Computed values

Ni2Ga3Bi in R-3m was studied in r2SCAN, where its formation energy equals -0.29 eV/atom. La2MgAl2 in P4/mbm was studied in r2SCAN, where its formation energy equals -0.32 eV/atom. PbCa₂ in Fm3̄m, #225 was studied in r2SCAN, where its mass per unit volume equals 4.37 g cm⁻³, its formation energy with respect to competing phases equals 16 meV per atom and its E_coh per atom equals 3.03 eV/atom. Cu2ZnGeTe4 in Pmn21 was studied in HSE06, where its calculated Eg (direct) equals 0.65 eV. Within a learned potential, which relaxed it where DFT didn't, Li9Fe2Pd9 in P4mm is found to have a volume V from ML-potential-only geometry optimization of 12.88 Å3/atom, a MLIP formation energy of the MLIP-relaxed structure of -0.334 eV/atom and a MLIP E_hull (MLIP-relaxed structure) of 31 meV per atom. Hg₃Cs₂Te₄ in P4₂/mcm, #132 was studied in r2SCAN+rVV10, where its mass per unit volume equals 6.80 g cm⁻³, its formation energy with respect to competing phases equals 37 meV per atom and its E_coh per atom equals 2.12 eV/atom. Within spin-polarised G0W0@HSE06 (with PBE+U's spin-orbit coupling added), tetragonal spinel V₂MnO₄ in I4₁/amd, #141 (start: HSE06) is found to have a QP band gap Eg (G0W0/HSE06, with SOC) of 3.06 eV, a conduction band edge spin splitting (HSE06+G0W0 with SOC) of 0.13 eV and an energy of the lowest unoccupied d state above the CBM (G0W0 on HSE06, with SOC) of 0.00 eV. Within r2SCAN+U, RuCrCl₆ in P2/c, #13 (remark: the magnetic order is undecided) is found to have a maximum local magnetic moment of 2.75 μB, a saturation magnetic polarisation Js of 0.00 T and a magnetic energy difference ΔE = E_other − EFM (lowest-energy other order) of 0.0 meV per magnetic atom. CrFeCu₂S₄ in I4̄, #82 was studied in r2SCAN, where its cell volume per atom equals 18.1 Å3/atom. InNaSe₂ in I4/mcm, #140 was studied in an optimally tuned hybrid (PBE-based, with a spin-orbit correction), where its excess of the minimum direct energy gap over Eg as predicted by the optimally tuned hybrid equals 0.19 eV. VAlCsF₆ in Imma, #74 was studied in r2SCAN+U, where its mass per unit volume equals 4.04 g cm⁻³ and its formation energy with respect to competing phases equals -38 meV per atom. Within r2SCAN+U, CsCrF3 in P3121 is found to have a formation energy of -2.85 eV/atom. Within r2SCAN, Be₂K₂O₃ in I2₁3, #199 is found to have a mass per unit volume of 2.25 g cm⁻³, a formation energy with respect to competing phases of 84 meV per atom and an E_coh per atom of 4.78 eV/atom. CoLi₂SiO₄ in I4̄2m, #121 (gap: HSE06, wavelength: 589, thickness: 500) was studied in r2SCAN+U with independent particles and HSE06's gap, where absorption reaches 1 per μm (remark: by direct transitions alone, 0.17 eV above the indirect gap), where its photon energy at α = 1 × 10⁴ cm⁻¹ equals 4.75 eV. Within PBE, La₅Sb₃ in P6₃/mcm, #193 is found to have a mass per unit volume of 6.66 g cm⁻³, a formation energy with respect to competing phases of -2 meV per atom, an E_coh per atom of 4.66 eV/atom and an electronic density of states at the Fermi level N(EF) of 1.24 per eV per atom. TiBaN₂ in P4/nmm, #129 was studied in r2SCAN+rVV10, where its bulk modulus B0 equals 117 GPa. HgBeBa₄As₄ in C2/m, #12 was studied in r2SCAN+rVV10, where its formation energy equals -1.03 eV/atom. Within r2SCAN+rVV10, α-PbCsI₃ is found to have a min. optical phonon freq. (Γ point) of 12 cm⁻¹ and a maximum phonon frequency ω_max at Γ (with NAC) of 133 cm⁻¹. Within r2SCAN+D4, SClF₈As in P2₁, #4 is found to have a cell volume per atom of 15.5 Å3/atom. Pb₂SeO₄F₂ in C2/c, #15 was studied in r2SCAN+rVV10, where its total magnetic moment per atom equals 0.00 μ_B/atom. SrGeN₂ in I4̄2d, #122 was studied in HSE06, where its cell volume per atom equals 14.3 Å3/atom. Within r2SCAN, Zn₂MgS₃ in Cmc2₁, #36 is found to have a formation energy of -1.20 eV/atom. Within r2SCAN+U, CoNi₂Li₃O₆ in C2/m, #12 is found to have a cell volume per atom of 8.4 Å3/atom. CuMn3Se4 in R3m was studied in r2SCAN, where its formation energy equals -0.73 eV/atom. Cs₂TeO₄ in P3̄m1, #164 was studied in PBE, where its total magnetic moment per atom equals 0.00 μ_B/atom. ScMn₂LiO₆ in R3, #146 was studied in r2SCAN+U, where its mass per unit volume equals 4.30 g cm⁻³ and its formation energy with respect to competing phases equals 16 meV per atom. Within r2SCAN, BaRb₂Po₂ in P3̄m1, #164 is found to have a total magnetic moment per atom of 0.00 μ_B/atom. Within an independent-particle absorption spectrum (r2SCAN, shifted to HSE06's gap), Cr₄K₂O₁₃ in C2, #5 (gap: HSE06, wavelength: 589, thickness: 500) is found to have an Abbe number (νd) of 14.5. Ti₂BiNaO₆ in Pmc2₁, #26 was studied in an optimally tuned hybrid (PBE-based, with a spin-orbit correction), where its excess of the minimum direct energy gap over Eg as predicted by the optimally tuned hybrid equals 0.12 eV. ZrCoP in Pnma was studied in r2SCAN, where its modulus of rigidity (G) equals 124 GPa and its Young's modulus of elasticity equals 309 GPa. BaC₆ in P6₃/mmc, #194 was studied in r2SCAN, where its total magnetic moment per atom equals 0.00 μ_B/atom. GdAgTe₂ in P3m1, #156 was studied in r2SCAN+rVV10, where its cell volume per atom equals 31.6 Å3/atom.